VN (vanadium nitride) (P6̄m2), silicon substitutional on nitrogen (Si(N)) | RPBE on r2SCAN geometries (remark: not checked against measurements) | solution energy (against bulk Si and N2): 5.85 eV
TaSi₂ (tantalum silicide) (P6₂22), palladium substitutional on tantalum (Pd(Ta)), element-rich limits at μi = μi(pure element) or where a vacancy formation energy reaches zero, other compounds neglected | PBEsol on r2SCAN geometries (remark: not checked against measurements) | solution energy (Ta-rich, Pd from bulk Pd): 1.81 eV | solution energy (Si-rich, Pd from bulk Pd): 0.06 eV
TiAl₃ intermetallic (I4/mmm), scandium substitutional on aluminum (Sc(Al)), most stable of the symmetry-inequivalent sites | r2SCAN meta-GGA (remark: not checked against measurements) | solution energy (against bulk Sc and bulk Al): 0.55 eV
an extra Co atom in amorphous SiOₓ with x = 1.75, charge +1, Fermi level at mid-gap, mean over cells' lowest sites | DD-PBE0 on r2SCAN geometries (remark: not checked against measurements; the glass is a bond-switching model) | solution energy (against a free Co atom): -0.77 eV
an extra Ir atom in amorphous WO3, charge +2, Fermi level at mid-gap, mean over cells' lowest sites | r2SCAN meta-GGA (remark: not checked against measurements; a learned potential made the glass; the glass settled further in some cells; charge or spin leaves the guest in some cells) | solution energy (against bulk Ir): -0.29 eV | solution energy (against a free Ir atom): -7.39 eV
an extra Co atom in amorphous In2O3, charge +3, Fermi level at mid-gap, mean over cells' lowest sites | HSE06 on r2SCAN geometries (remark: not checked against measurements; a learned potential made the glass) | solution energy (against a free Co atom): -7.09 eV
Ta4N3 (I4/mmm), interstitial H, most stable site, H next to 6 Ta, H taken from H2 gas | r2SCAN meta-GGA (remark: not checked against measurements) | solution energy (without zero-point energy): 0.00 eV | solution energy (with zero-point energy): -0.01 eV
Ta2AlC (P63/mmc), Na on Al's site | PBEsol on r2SCAN geometries (remark: not checked against measurements) | solution energy (against bulk Na and bulk Al): 2.84 eV
NiSi₂ (nickel silicide) (Fm3̄m), iridium substitutional on nickel (Ir(Ni)), element-rich limits at μi = μi(pure element) or where a vacancy formation energy reaches zero, other compounds neglected | r2SCAN meta-GGA (remark: not checked against measurements) | solution energy (Ni-rich, Ir from bulk Ir): -1.55 eV | solution energy (Si-rich, Ir from bulk Ir): -1.89 eV
TaN (tantalum nitride) (P6̄2m), zirconium substitutional on tantalum (Zr(Ta)), lowest of the nonequivalent sites, elemental-reference or zero-vacancy-energy bounds for the rich limits, equilibrium with other compounds disregarded | optB86b-vdW on r2SCAN geometries (remark: not checked against measurements; may not be converged with the cell's size) | solution energy (Ta-rich, Zr from bulk Zr): -1.43 eV | solution energy (N-rich, Zr from bulk Zr): -4.11 eV
RuTi intermetallic (Pm3̄m), chromium substitutional on ruthenium (Cr(Ru)), element-rich limits at μi = μi(pure element) or where a vacancy formation energy reaches zero, other compounds neglected | r2SCAN meta-GGA (remark: not checked against measurements) | solution energy (Ru-rich, Cr from bulk Cr): 1.61 eV | solution energy (Ti-rich, Cr from bulk Cr): -0.08 eV
W2C (P-31m), interstitial Pd | RPBE on r2SCAN geometries (remark: not checked against measurements) | solution energy (against bulk Pd): 4.28 eV